Calculated properties

## KPb2P5O15 [Pc, #7]
r²SCAN results
CBM effective mass: 1.30 m0

## La2SbSe5 [Pbam, #55]
HSE results
calculated E_gap with SO coupling: 0.00 eV